{"compound": "monoclinic Bi2O6C4", "space_group": "C2/m", "method": "r²SCAN+rVV10", "bulk modulus under hydrostatic loading [GPa]": 36.8}
{"compound": "monoclinic GaH2P3O10·2H2O", "space_group": "P2/c", "method": "r²SCAN+rVV10", "bulk modulus under hydrostatic loading [GPa]": 32.0}
{"compound": "FeNiPd6", "space_group": "P4/mmm", "method": "DFT (r2SCAN)", "bulk modulus under hydrostatic loading [GPa]": 161}
{"compound": "tetragonal IrCoY2B2N2", "space_group": "P-4m2", "method": "DFT (r2SCAN)", "bulk modulus under hydrostatic loading [GPa]": 214}
{"compound": "tetragonal ordered Sr0.9375Ca0.0625", "space_group": "P4/mmm", "method": "DFT (r2SCAN)", "bulk modulus under hydrostatic loading [GPa]": 12.3}
{"compound": "cubic AlBa3O", "space_group": "Pm-3m", "method": "r²SCAN+rVV10", "bulk modulus under hydrostatic loading [GPa]": 37.2}
{"compound": "Ti4SnSb2", "space_group": "I-42d", "method": "DFT (r2SCAN)", "bulk modulus under hydrostatic loading [GPa]": 70.6}
{"compound": "tetragonal Au8Ni4Y", "space_group": "I4/mmm", "method": "DFT (r2SCAN)", "bulk modulus under hydrostatic loading [GPa]": 139}
{"compound": "hexagonal V2SiO7", "space_group": "P63/m", "method": "DFT (r2SCAN)", "bulk modulus under hydrostatic loading [GPa]": 34.9}
{"compound": "La2Zn3In", "space_group": "Fmmm", "method": "DFT (r2SCAN)", "bulk modulus under hydrostatic loading [GPa]": 55.2}
{"compound": "rhombohedral ScBiO3", "space_group": "R-3", "method": "DFT (r2SCAN)", "bulk modulus under hydrostatic loading [GPa]": 109}
{"compound": "trigonal RuScBiO6", "space_group": "P-31c", "method": "DFT (r2SCAN)", "bulk modulus under hydrostatic loading [GPa]": 116}
{"compound": "Sr8Co4Fe4O23", "space_group": "Imm2", "method": "r²SCAN+U", "bulk modulus under hydrostatic loading [GPa]": 127}
{"compound": "orthorhombic LiAsF6·H2O", "space_group": "Imma", "method": "DFT (r2SCAN)", "bulk modulus under hydrostatic loading [GPa]": 23.9}
{"compound": "trigonal Pt2AgO6", "space_group": "P-31m", "method": "DFT (r2SCAN)", "bulk modulus under hydrostatic loading [GPa]": 109}
{"compound": "Sr2AuAl", "space_group": "R3m", "method": "r²SCAN+rVV10", "bulk modulus under hydrostatic loading [GPa]": 20.7}